First-principles data

compound  symmetry  system  functional  remark  result
amorphous SiO2 surface at a coverage of 4.1 Si-CH3 groups per nm²  -  Hf atom (in HfI3; bonded to 3 I, and to O of the surface) of reacted HfI4 (split into HfI3 (on O) and I (on Si)), surface concentration Γ = 0.69 nm⁻²  HSE06 ΔSCF on r²SCAN+rVV10 geometries  its lab check passed, but had no case like this; one small patch, and a learned potential made the glass; its calibration, in a metal, may not carry over; other products may be lower; less sure for a transition metal in a compound  Hf 4f7/2 XPS binding energy referred to the vacuum level of the surface before adsorption and calibrated to a single measured peak 22.16 eV
low-density a-InGaZnO4 (ρ = 5.24 g/cm³)  -  O atom (neighbours Ga at 1.84 Å (which has 4 O), Ga at 1.89 Å (4 O), Zn at 2.01 Å (5 O); 2.53 Å from the defect) at an O vacancy holding one H (charge -1; as H on metal; the missing O was bonded to 2 In and 1 Ga; nearest metals In at 1.6 Å, In at 2.0 Å, In at 2.9 Å, In at 3.5 Å and Ga at 3.5 Å)  HSE06 on r²SCAN geometries  such values missed their lab check; a learned potential made the glass; metals trap two of the electrons, and in HSE06 such forms are almost never as stable as charge +1  ¹⁷O QCC (C_Q) 4.83 MHz; EFG asymmetry parameter η 0.43
wurtzite AlN with 16.7% Be and 16.7% Hf on the cation sublattice  -  stress-free, Al32Be8Hf8N48 SQS supercell, one configuration  hybrid DFT (HSE06)  the same calculation in r2SCAN+rVV10 missed its lab check  k_t² 15.8 %
ordered Hf0.5Zr0.5O2  No. 7  H-H pair (H_i–H_i), polar orthorhombic phase, Hf and Zr in alternate (001) planes, charge -1, spin 1/2, about C1 symmetry, nucleus: O with 2 Zr at 2.05 to 2.18 Å, 1 Hf at 2.10 Å and 1 H at 2.25 Å, 2.18 Å from the atom with the most spin  hybrid DFT (HSE06)  this charge is never the stable one  Fermi contact hyperfine coupling a_iso of ¹⁷O -6.55 MHz; axial component of the ¹⁷O hyperfine tensor, (A∥ − A_iso)/2 -4.83 MHz; eQV_zz/h at the ¹⁷O nucleus 1.65 MHz; EFG asymmetry parameter η 0.78; spin-up minus spin-down electron count in the atom's Voronoi cell 0.033 electrons; net s-electron spin within the atom's projector augmented-wave sphere 0.001 electrons
clean Cu(111)  -  reaction [C8H17S]* + Ru(EtCp)2 → EtCp* + [C8H17S]Ru(EtCp) (Ru(EtCp)2 = bis(ethylcyclopentadienyl)ruthenium) at a full inhibitor layer of 1-octanethiol (bound by OctSH → C8H17S* + ½ H2; 6.1 per nm²), 1.48 nm² supercell, gas pressure 10 Pa  transition-state theory on optB88-vdW//r²SCAN+rVV10  not checked against measurements; an inhibitor lifts off the surface, over an unknown barrier; from a constrained structure, not a true saddle; the final products' energy is unknown; with estimated vibrations  log10 of the net turnover frequency in s⁻¹ at 150 °C, neglecting competing reactions -97.2; log10 of the net turnover frequency in s⁻¹ at 250 °C, neglecting competing reactions -78.8; log10 of the net turnover frequency in s⁻¹ at 350 °C, neglecting competing reactions -66.2
one Al atom on free-standing monolayer 1H-MoS2 with Re in place of one Mo  -  where it lands  r²SCAN+rVV10  -  Bader partial charge of aluminum 1.03 e; Hirshfeld spin moment of Al 0.00 Bohr magnetons; total spin magnetic moment 0 Bohr magnetons; closest Al–S distance 2.52 Å; closest Al–Mo distance 3.25 Å
hexagonal wurtzite Al0.75Y0.25N(0001) slab between the N-terminated (111) surfaces of two TaN electrodes shorted together  -  thickness = 8 cation planes, lower-concentration cation in ordered zigzag chains, misfit strain applied to the rock-salt TaN electrodes, abrupt interfaces and a single domain assumed  r²SCAN+rVV10  not checked against measurements; the electrode is strained by up to 7.8%; an electrode reconstructed  P_⊥(mid-film)/P_⊥(bulk) 102 %
atomic Rh adsorbed on Rh(111) precovered with 3.0 PF3 per nm²  -  surface cell area 1.01 nm²  rev-vdW-DF2  this method missed its lab check on clean surfaces  formation energy against Rh(s) 1.54 eV; change in adsorption energy relative to the clean surface (positive = weaker binding) 0.00 eV
the reaction CCHCHCH(C)O* → CCHCHCHO* + C* on Ru(10-11)  -  -  r²SCAN+rVV10//rev-vdW-DF2  not checked against measurements  ΔE_r (each adsorbed species calculated separately) -1.40 eV
gaseous BBr3(SMe2)  -  name: tribromo(dimethyl sulfide)boron  ωB97M-V//ωB97X-D3(BJ)  -  proportion of Br 4p character in the vertically ionised molecular orbital 100 %; RMS radius of the vertically ionized orbital 2.3 Å
clean Mo(110)  -  surface Mo atom (bonded to 10 Mo, and to Cl of the adsorbate; 0.1 Å above the adsorbate-free surface's top heavy atom; one of 7 alike) beside the adsorbed product of the step MoCl4* → MoCl3* + Cl* (earlier: MoCl5 dissociates at its bond to Cl), surface concentration Γ = 0.89 nm⁻²  RPBE ΔSCF on r²SCAN+rVV10 geometries  its lab check passed, but had no case like this; the product may have lower forms  Mo 3d5/2 core-level binding energy (CLBE, Fermi-level reference, aligned to one measured peak) 227.73 eV; Mo 3d5/2 binding energy shift relative to the substrate peak -0.16 eV
amorphous InGaZnO_x (In/Ga/Zn molar ratio 2/1/1)  -  O atom (bonded to 1 In, 1 Ga and 1 Zn at 1.81 to 2.06 Å), quenched, defect-free, sample ID 2  r²SCAN with semicore states  such values missed their lab check; a learned potential made the glass  ¹⁷O QCC (C_Q) 4.05 MHz
SiCl(OSiH3)⁻ + Cl dissociation channel of electron attachment to an isolated SiCl2(OSiH3) molecule  -  -  B2GP-PLYP-D3(BJ)//ωB97X-D3(BJ)  not checked against measurements  0 K thermochemical threshold energy 2.13 eV
near-interface O vacancy with N incorporated in an amorphous Al2O3/bixbyite In2O3(001) stack  -  depth into In2O3 (bixbyite) from interface 1: 0.0 Å  hybrid DFT (HSE06)  one site in one model; includes a wider rearrangement of the stack; not checked against measurements  reaction energy ΔE for passivation with a reservoir of N2 molecules and the Fermi level in the middle of the bixbyite In2O3 band gap (exothermic if ΔE < 0) 2.01 eV; passivation reaction energy (negative if exothermic) from NH3, releasing 3/2 H2 (Fermi level at mid-gap of bixbyite In2O3) 3.12 eV
one additional F atom incorporated in an amorphous Ta2N matrix  -  in one cell, at the highest saddle of the easiest endless path, with nearby atoms Ta 2.08, Ta 2.10, Ta 2.12, N 2.38, Ta 2.54 Å away, without zero-point energy  RPBE on rescaled r²SCAN geometries  not checked against measurements; for H in metallic glasses such barriers are mostly above the measured ones; a learned potential made the glass  permeation activation energy (per atom, referenced to gas-phase F2) -0.55 eV
originally adsorbate-free Si(100) with buckled dimer rows in p(2×2) order, with 8.5 F nm⁻² added by adsorption  -  reaction F(g) → F(surface), 1.18 nm² surface cell  HSE06//r²SCAN+rVV10  r2SCAN+rVV10 missed its lab check on metals; a rebuilt layer, which a real surface needn't reach  mean ΔE_rxn from zero up to this coverage -5.41 eV